DFT results

1. overlayer of F adatoms on the Al/Cu-terminated θ-phase CuAl2(101) surface, surface cell area 1.41 nm²: rev-vdW-DF2 (remark: not checked against measurements) adlayer formation energy per adsorbate at 0.7/nm², with gas-phase F2 as the reference state -4.26 eV